Ti₄YSrBaKO₁₂ (space group P2/c, No. 13) by DFT-HSE06 -> cell volume per atom 16 Å³/atom
ordered In₀.₈₇₅Al₀.₁₂₅S (space group Pm, No. 6) by r2SCAN+rVV10 -> cell volume per atom 24 Å³/atom
OsSbS (space group P2₁/c, No. 14) by r2SCAN+rVV10 -> cell volume per atom 19 Å³/atom
Li₅Te₂Br (space group Imm2, No. 44) by DFT-r2SCAN -> cell volume per atom 24 Å³/atom
La2O2(SeO4) (space group C2/c) by DFT-HSE06 -> cell volume per atom 14 Å³/atom
Bi₂Li₂RbSbTe₃Se₃ (space group Cm, No. 8) by r2SCAN+rVV10 -> cell volume per atom 32 Å³/atom
Sn3O4F4 (space group P-1) by r2SCAN+rVV10 -> cell volume per atom 13 Å³/atom
Cu₂GeTeSe₂ (space group Imm2, No. 44) by DFT-r2SCAN -> cell volume per atom 23 Å³/atom
LiCd₂AlTe₄ (lithium cadmium aluminum telluride) (space group Pmn2₁, No. 31) by HSE06+D3 -> cell volume per atom 31 Å³/atom
Zn7Be15Ga2Te24 (space group P1) by r2SCANh -> cell volume per atom 25 Å³/atom
CuAl2PN4 (space group I-4) by DFT-r2SCAN -> cell volume per atom 10 Å³/atom
Zn₁₅Hf₁₆OsO₄₈ (zinc hafnium osmium oxide) (space group R3, No. 146) by DFT-r2SCAN -> cell volume per atom 12 Å³/atom
YPb2Ge (space group Cmcm) by DFT-r2SCAN -> cell volume per atom 27 Å³/atom
Cu₁₉As₂ (copper arsenide) (space group P-3, No. 147) by DFT-r2SCAN -> cell volume per atom 12 Å³/atom
Cr2W10N13 (space group P4/mbm) by DFT-r2SCAN -> cell volume per atom 11 Å³/atom
V2CuAl5 (space group P4/mmm) by DFT-r2SCAN -> cell volume per atom 14 Å³/atom
ordered Mg₀.₅Cd₀.₅S (space group P-4m2, No. 115) by DFT-r2SCAN -> cell volume per atom 24 Å³/atom
SrTi2RuSb (space group P4/nmm) by DFT-r2SCAN -> cell volume per atom 22 Å³/atom
intermetallic Sc₅Ti₂Al₁₃ (space group P4/mmm, No. 123) by DFT-r2SCAN -> cell volume per atom 17 Å³/atom
Nb15MoCo16Sn16 (space group I-43m) by DFT-r2SCAN -> cell volume per atom 17 Å³/atom
BiCuOS (bismuth copper oxysulfide) (space group P4/nmm, No. 129) by DFT-r2SCAN -> cell volume per atom 16 Å³/atom
trirutile Al₂TeO₆ by r2SCAN+rVV10 -> cell volume per atom 10 Å³/atom
Sn₃Mo₄Hf₄ScB₁₂ (space group P-3m1, No. 164) by DFT-PBEsol -> cell volume per atom 12 Å³/atom
intermetallic Sc₃Ir₂Au₂ (space group I4/mmm, No. 139) by DFT-r2SCAN -> cell volume per atom 17 Å³/atom